Calculated properties

Within DFT-LDA, rhombohedral Zn<sub>3</sub>Cd<sub>2</sub>S<sub>4</sub>Te [R3m] is found to have a formation energy of -0.67 eV per atom.
Within N12, Ba3Mg3Sb2AsH3 [R3] (remark: doubtful: it includes the strain energy of another functional's geometry) is found to have a formation energy of -0.59 eV per atom.
Within r2SCAN+D3(BJ), trigonal ordered HgS<sub>0.25</sub>Te<sub>0.75</sub> [P3m1] is found to have a formation energy of -0.16 eV per atom.
orthorhombic GaYTe<sub>2</sub> [Amm2] was studied in GGA-PBEsol, where its formation energy equals -1.02 eV per atom.
Within LAK, rhombohedral LaRb<sub>3</sub>Br<sub>6</sub> [R-3] (remark: doubtful: it includes the strain energy of another functional's geometry) is found to have a formation energy of -2.27 eV per atom.
tetragonal CoMo<sub>4</sub>Si [I422] was studied in WC (remark: doubtful: it includes the strain energy of another functional's geometry), where its formation energy equals -0.20 eV per atom.
Within r2SCAN+SOC, triclinic CaSrN<sub>2</sub>H [P-1] (remark: doubtful: it includes the strain energy of another functional's geometry) is found to have a formation energy of -0.67 eV per atom.
W2RhNi [Pmm2] was studied in HSE, where its formation energy equals 0.01 eV per atom.
Within r²SCAN, MgInZr8Ag2 [I4/mmm] is found to have a formation energy of -0.14 eV per atom.
trigonal Al<sub>2</sub>NbHf<sub>3</sub> [P-3m1] was studied in r²SCAN, where its formation energy equals -0.33 eV per atom.
tetragonal AlInCu<sub>2</sub>S<sub>4</sub> [I-42m] was studied in PET-OMAD-S (machine-learned potential), where its formation energy equals -0.67 eV per atom.
Within r²SCAN, cubic ordered FeSi<sub>0.25</sub>Ge<sub>0.75</sub> [Im-3m] is found to have a formation energy of 0.21 eV per atom.
Within DFT-LDA, rhombohedral LiK<sub>2</sub>Sb [R3m] is found to have a formation energy of -0.49 eV per atom.
Sn3As4 [P-43m] was studied in mBEEF, where its formation energy equals -0.04 eV per atom.
trigonal Zr<sub>6</sub>C<sub>2</sub>B [P-31m] was studied in MACE-MPA-0 (machine-learned potential), where its formation energy equals -0.54 eV per atom.
Sr2AlBiO6 [I4/m] was studied in r²SCAN, where its formation energy equals -2.49 eV per atom.
rhombohedral In<sub>7</sub>P<sub>2</sub>As<sub>4</sub>Sb [R3m] was studied in r²SCAN, where its formation energy equals -0.34 eV per atom.
orthorhombic InAuNi [Imma] was studied in BLYP, where its formation energy equals -0.18 eV per atom.
Within GGA-PBEsol, monoclinic strontium indate [P2<sub>1</sub>] is found to have a formation energy of -1.89 eV per atom.
NbCu2 [I4/mmm] was studied in SevenNet-0 (machine-learned potential), where its formation energy equals 0.12 eV per atom.
Within GGA-PBEsol, Ag3AuTe2 [R32] is found to have a formation energy of 0.07 eV per atom.
monoclinic Ga<sub>3</sub>ScSe<sub>4</sub>Te<sub>2</sub> [C2] was studied in r²SCAN, where its formation energy equals -0.63 eV per atom.
tetragonal AlMg<sub>2</sub>NaTe<sub>4</sub> [I-42m] was studied in PET-MAD-S 1.6 (machine-learned potential), where its formation energy equals -0.96 eV per atom.
Within HSE, TiMo6Ga [Amm2] (remark: doubtful: it includes the strain energy of another functional's geometry) is found to have a formation energy of -0.05 eV per atom.
AuIn3 [Pmm2] was studied in SCAN+rVV10 (remark: doubtful: it includes the strain energy of another functional's geometry), where its formation energy equals -0.03 eV per atom.
Within PET-MAD-S 1.6 (machine-learned potential), A15 IrTi<sub>3</sub> is found to have a formation energy of -0.64 eV per atom.
Measurements on GaN (P63mc) find a formation enthalpy of -37.7 kcal/mol (standard heat of formation extracted from N2 equilibrium pressure curve, equilibrium N2 pressure). Within RPA@r2SCAN, zinc-blende gallium nitride [F-43m] is found to have a formation energy of -0.63 eV per atom.
Within r²SCAN, rhombohedral BaSbO<sub>3</sub> [R3] is found to have a formation energy of -2.08 eV per atom.
Within r2SCAN+rVV10, AuCoO2 [P63/mmc] (remark: doubtful: it includes the strain energy of another functional's geometry) is found to have a formation energy of -1.00 eV per atom.
ZrRuFePb [F-43m] was studied in RPA@r2SCAN, where its formation energy equals -0.13 eV per atom.
cubic BiRu<sub>2</sub>Mn [Fm-3m] was studied in DFT-LDA, where its formation energy equals 0.40 eV per atom.
Nb3C2 [P4/mbm] was studied in optB88-vdW (remark: doubtful: it includes the strain energy of another functional's geometry), where its formation energy equals -0.25 eV per atom.